[vdW-DF2] C₃₀H₃₆Br₂N₂O₄ (#2), at 0.5 GPa (remark: doubtful): harmonic average of the effective mass of holes over crystal directions = 3.076 m0
[r²SCAN+D3(BJ)] Mg₂SiS₄ (#164): harmonic average of the effective mass of holes over crystal directions = 2.281 m0
[r²SCAN+rVV10] TiHfS₃Se (#8): harmonic average of the effective mass of holes over crystal directions = 0.251 m0
[rev-vdW-DF2] ZrSn2S4Se2 (Cm), +0.8% uniaxial strain along [010] (remark: doubtful): harmonic average of the effective mass of holes over crystal directions = 0.728 m0
[GGA-PBEsol] CrLiKO₄ (#82) (remark: doubtful): harmonic average of the effective mass of holes over crystal directions = 5.556 m0
[LDA] C₂₀H₁₄N₂ (#2), at 2 GPa: harmonic average of the effective mass of holes over crystal directions = 2.672 m0
[TASK] Ag₃AsS₄ (#31), +2% biaxial strain in the (100) plane: harmonic average of the effective mass of holes over crystal directions = 0.949 m0
[SCAN] Sr₃In₃Ge₂TaO₁₄ (#150) (remark: doubtful): harmonic average of the effective mass of holes over crystal directions = 4.407 m0
[TASK] Cu₂TeI₆ (#148) (remark: doubtful): harmonic average of the effective mass of holes over crystal directions = 0.959 m0
[r²SCAN+rVV10] Hf₂PbBaO₆ (#225) (remark: doubtful): harmonic average of the effective mass of holes over crystal directions = 1.543 m0
[optPBE-vdW] C4H6O2 (Fdd2), at 4 GPa (remark: doubtful): harmonic average of the effective mass of holes over crystal directions = 3.676 m0
[r²SCAN] GaCsSe₃ (#9), +3% shear strain between [100] and [010]: harmonic average of the effective mass of holes over crystal directions = 1.520 m0, strain energy = 0.798 meV/atom, shearing stress (τ) = 0.249 GPa
[GGA-PBEsol] ScLu2TaO7 (Cmcm): harmonic average of the effective mass of holes over crystal directions = 1.738 m0
[r²SCAN] GaInB₂P₄ (#5), C2 order: harmonic average of the effective mass of holes over crystal directions = 0.250 m0, E − E(Amm2 ordering) = -10.05 meV/atom
[GFN1-xTB (tight binding)] BN (#187), +1% uniaxial strain along [1-100] (remark: doubtful): harmonic average of the effective mass of holes over crystal directions = 1.869 m0
[mTASK] Al₄Au₃AgO₈ (#166): harmonic average of the effective mass of holes over crystal directions = 0.378 m0